First-principles data

monoclinic K₂TlCrCl₈ [P2/m, No. 10] | r2SCAN+U+rVV10 | electron DOS mass mde 1.1 m_0 | effective DOS Nc (T = 300 K) 2.7e+19 per cm³ | E(next same-spin CB) − E(lowest CB) 2.21 eV | E_CBM(opposite spin) − E_CBM 0.25 eV | hole effective mass 4.8 m_0 | mdh* 6.2 m_0
Tl2BaSe2 [R-3m] | r2SCAN+rVV10 | electron DOS mass mde 1.8 m_0 | effective DOS Nc (T = 300 K) 5.9e+19 per cm³ | spacing of the two lowest CBs 0.57 eV | hole effective mass 0.40 m_0 | mdh* 0.38 m_0 | effective density of states for holes at T = 300 K 5.8e+18 per cm³
tetragonal NaAcF₄ [P4/mmm, No. 123] | r²SCAN | electron DOS mass mde 0.53 m_0 | effective DOS Nc (T = 300 K) 9.6e+18 per cm³ | spacing of the two lowest CBs 1.25 eV | hole effective mass 3.3 m_0 | mdh* 7.0 m_0 | effective density of states for holes at T = 300 K 4.6e+20 per cm³
triclinic CsB₉H₁₄ [P-1, No. 2] | r²SCAN | electron DOS mass mde 5.2 m_0 | effective DOS Nc (T = 300 K) 2.9e+20 per cm³ | spacing of the two lowest CBs 0.00 eV | hole effective mass 11 m_0 | mdh* 11 m_0 | effective density of states for holes at T = 300 K 8.8e+20 per cm³
triclinic C₂₀H₁₆MnN₆O₁₀ [P-1, No. 2] | r2SCAN+rVV10 | electron DOS mass mde 6.5 m_0 | effective DOS Nc (T = 300 K) 4.2e+20 per cm³ | E(next same-spin CB) − E(lowest CB) 0.01 eV | E_CBM(opposite spin) − E_CBM 0.01 eV | hole effective mass 36 m_0 | mdh* 11 m_0
trigonal KTlReCl₆ [P-31c, No. 163] | r2SCAN+rVV10 | electron DOS mass mde 16 m_0 | effective DOS Nc (T = 300 K) 1.6e+21 per cm³ | E(next same-spin CB) − E(lowest CB) 0.00 eV | hole effective mass 5.4 m_0 | mdh* 6.2 m_0 | effective density of states for holes at T = 300 K 3.9e+20 per cm³
triclinic NaHfCl₁₄ [P1, No. 1] | r2SCAN+rVV10 | electron DOS mass mde 11 m_0 | effective DOS Nc (T = 300 K) 8.9e+20 per cm³ | E(next same-spin CB) − E(lowest CB) 2.20 eV | E_CBM(opposite spin) − E_CBM 2.20 eV | hole effective mass 18 m_0 | mdh* 9.8 m_0
tetragonal GeO [I4/m, No. 87] | r2SCAN+rVV10 | electron DOS mass mde 3.3 m_0 | effective DOS Nc (T = 300 K) 1.5e+20 per cm³ | spacing of the two lowest CBs 0.51 eV | hole effective mass 1.0 m_0 | mdh* 1.7 m_0 | effective density of states for holes at T = 300 K 5.5e+19 per cm³
triclinic C₁₁H₁₈Cl₂N₄OPdS [P-1, No. 2] | r2SCAN+rVV10 | electron DOS mass mde 4.7 m_0 | effective DOS Nc (T = 300 K) 2.6e+20 per cm³ | spacing of the two lowest CBs 0.02 eV | mdh* 17 m_0 | effective density of states for holes at T = 300 K 1.7e+21 per cm³ | splitting of the top two valence bands 0.00 eV
monoclinic Bi₂Cu(SeO₃)₄ [P2₁/c, No. 14] | r²SCAN | electron DOS mass mde 5.4 m_0 | effective DOS Nc (T = 300 K) 3.2e+20 per cm³ | E(next same-spin CB) − E(lowest CB) 0.04 eV | E_CBM(opposite spin) − E_CBM 1.93 eV | hole effective mass 6.7 m_0 | mdh* 4.7 m_0
tetragonal Li₂LaCeO₂Se₂ [P4mm, No. 99] | r²SCAN | electron DOS mass mde 6.1 m_0 | effective DOS Nc (T = 300 K) 3.8e+20 per cm³ | E(next same-spin CB) − E(lowest CB) 0.00 eV | mdh* 15 m_0 | effective density of states for holes at T = 300 K 1.5e+21 per cm³ | separation of the two highest valence bands in the VBM spin channel 0.03 eV
trigonal K₃Mg₂PdF₉ [P-3m1, No. 164] | r²SCAN | electron DOS mass mde 14 m_0 | effective DOS Nc (T = 300 K) 1.4e+21 per cm³ | E(next same-spin CB) − E(lowest CB) 0.01 eV | hole effective mass 7.4 m_0 | mdh* 9.1 m_0 | effective density of states for holes at T = 300 K 6.9e+20 per cm³
trigonal Ba₃CaTa₂O₉ [P-3m1, No. 164] | r²SCAN | electron DOS mass mde 0.89 m_0 | effective DOS Nc (T = 300 K) 2.1e+19 per cm³ | spacing of the two lowest CBs 0.08 eV | hole effective mass 2.4 m_0 | mdh* 7.1 m_0 | effective density of states for holes at T = 300 K 4.7e+20 per cm³
low-temperature argyrodite Ag₉GaSe₆ | r²SCAN | electron DOS mass mde 0.078 m_0 | effective DOS Nc (T = 300 K) 5.5e+17 per cm³ | spacing of the two lowest CBs 1.81 eV | hole effective mass 2.5 m_0 | mdh* 3.4 m_0 | effective density of states for holes at T = 300 K 1.6e+20 per cm³
trigonal CmSiBO₅ [P3₁, No. 144] | r²SCAN | electron DOS mass mde 35 m_0 | effective DOS Nc (T = 300 K) 5.2e+21 per cm³ | E(next same-spin CB) − E(lowest CB) 0.00 eV | E_CBM(opposite spin) − E_CBM 0.02 eV | hole effective mass 9.0 m_0 | mdh* 5.9 m_0
Cs3La2DyS6 [C2/m] | r2SCAN+rVV10 | electron DOS mass mde 1.2 m_0 | effective DOS Nc (T = 300 K) 3.5e+19 per cm³ | spacing of the two lowest CBs 0.43 eV | hole effective mass 1.5 m_0 | mdh* 2.9 m_0 | effective density of states for holes at T = 300 K 1.3e+20 per cm³